Computed values

Crystal	Symmetry	Case	Method	Result
wurtzite CdO	P63mc	+1% uniaxial strain along [1-100]	r2SCAN meta-GGA	energy relative to the unstrained structure 0.270 meV atom⁻¹; uniaxial stress (+ tensile, − compressive) 0.477 GPa
ordered PbSe₀.₅Te₀.₅	#25	uniaxial strain ε = +2.4% along [010]	DFT (PBEsol)	energy relative to the unstrained structure 6.234 meV atom⁻¹; uniaxial stress (+ tensile, − compressive) 2.547 GPa
In₂GaN₃	#164	(0001) plane strained biaxially by -2%	GFN1-xTB (tight binding)	energy relative to the unstrained structure 6.862 meV atom⁻¹; direction-averaged in-plane stress σ_ip (positive for tension) -4.448 GPa
Be₂Hg₂ZnS₅	#119	uniaxial strain ∥ [110]: -3.6%, transverse dimensions constant	PET-MAD-S 1.6 (machine-learned potential)	energy relative to the unstrained structure 8.082 meV atom⁻¹; uniaxial stress (+ tensile, − compressive) -3.733 GPa
L12 Pd₃Sn	-	(110) biaxial strain, ε_∥ = +3%, ε_⊥ = 0	DFT (PBEsol)	energy relative to the unstrained structure 31.85 meV atom⁻¹; direction-averaged in-plane stress σ_ip (positive for tension) 10.03 GPa
wurtzite indium monoantimonide	-	under +3.6% shear between [1-100] and [0001]	r2SCAN+SOC	energy relative to the unstrained structure 2.490 meV atom⁻¹; shearing stress (τ) 0.633 GPa
PbSi₅	#12	(001) plane strained biaxially by +2.4%	PET-OMAD-S (machine-learned potential)	energy relative to the unstrained structure 11.16 meV atom⁻¹; direction-averaged in-plane stress σ_ip (positive for tension) 3.256 GPa
half-Heusler HfPtGe	-	uniaxial strain ε = +3.6% along [001]	rSCAN	energy relative to the unstrained structure 9.380 meV atom⁻¹; uniaxial stress (+ tensile, − compressive) 4.338 GPa
AcHgO₆I	#149	(10-10) biaxial strain, ε_∥ = +3%, ε_⊥ = 0	DFT (PBEsol)	energy relative to the unstrained structure 18.36 meV atom⁻¹; direction-averaged in-plane stress σ_ip (positive for tension) 5.881 GPa
BeZnTe₂	#115	uniaxial strain ∥ [110]: +1.6%, transverse dimensions constant	PET-OMat-S (machine-learned potential)	energy relative to the unstrained structure 1.612 meV atom⁻¹; uniaxial stress (+ tensile, − compressive) 1.214 GPa
2H-indium monoarsenide	-	uniaxial strain ε = -1% along [11-20]	DFT-LDA	energy relative to the unstrained structure 0.598 meV atom⁻¹; uniaxial stress (+ tensile, − compressive) -0.731 GPa
germanium(IV) oxide	#33	uniaxial strain ε = -0.5% along [100]	DFT (PBEsol)	energy relative to the unstrained structure 0.045 meV atom⁻¹; uniaxial stress (+ tensile, − compressive) -0.186 GPa
LiZnPO4	I-4	-1% uniaxial strain along [100]	optB88-vdW+U	energy relative to the unstrained structure 0.262 meV atom⁻¹; uniaxial stress (+ tensile, − compressive) -0.550 GPa
Cd₄HgS₄Te	#44	(001) plane strained biaxially by -2%	Stillinger-Weber (force field)	energy relative to the unstrained structure 6.488 meV atom⁻¹; direction-averaged in-plane stress σ_ip (positive for tension) -2.017 GPa
In₂Al₂PAs₃	#160	under +3.38% shear between [1-100] and [11-20]	PET-OMat-S+D3(BJ) (machine-learned potential)	energy relative to the unstrained structure 2.946 meV atom⁻¹; shearing stress (τ) 1.163 GPa
IrSb3	Im-3	-1.6% biaxial strain in the (111) plane	PET-MAD-S 1.6 (machine-learned potential)	energy relative to the unstrained structure 7.107 meV atom⁻¹; direction-averaged in-plane stress σ_ip (positive for tension) -2.862 GPa
MgCdZn₂O₄	#65	under +0.75% shear between [010] and [001]	r2SCAN meta-GGA	energy relative to the unstrained structure -0.007 meV atom⁻¹; shearing stress (τ) -0.001 GPa
cubic BAs	F-43m	+2% biaxial strain in the (110) plane	PET-OMat-S (machine-learned potential)	energy relative to the unstrained structure 11.21 meV atom⁻¹; direction-averaged in-plane stress σ_ip (positive for tension) 6.158 GPa
KRbTl2O2	Cm	-2.4% biaxial strain in the (010) plane	r2SCAN meta-GGA	energy relative to the unstrained structure 4.606 meV atom⁻¹; direction-averaged in-plane stress σ_ip (positive for tension) -1.283 GPa
PbAt2	P63mc	+2.4% uniaxial strain along [11-20]	r2SCAN+rVV10	energy relative to the unstrained structure 1.484 meV atom⁻¹; uniaxial stress (+ tensile, − compressive) 0.442 GPa
Ta₃Nb₃As₃Sb₂P	#5	(001) plane strained biaxially by -2.25%	r2SCANh	energy relative to the unstrained structure 24.20 meV atom⁻¹; direction-averaged in-plane stress σ_ip (positive for tension) -9.890 GPa
Ba₃Lu₄O₉	#146	(10-10) plane strained biaxially by +1.2%	MACE-MPA-0 (machine-learned potential)	energy relative to the unstrained structure 3.063 meV atom⁻¹; direction-averaged in-plane stress σ_ip (positive for tension) 2.468 GPa
AgCu2PS4	Pmn21	+0.8% biaxial strain in the (001) plane	DFT (PBEsol)	energy relative to the unstrained structure 1.034 meV atom⁻¹; direction-averaged in-plane stress σ_ip (positive for tension) 1.151 GPa
Ti₂GaN	#166	under +2.25% shear between [1-100] and [0001]	PET-OMat-S (machine-learned potential)	energy relative to the unstrained structure 1.857 meV atom⁻¹; shearing stress (τ) 2.014 GPa